r2SCAN+D3(BJ)-ATM gives V7Mo2 in C2/m a density of states within about 0.2 eV of the Fermi level of 1.305 states/eV per atom.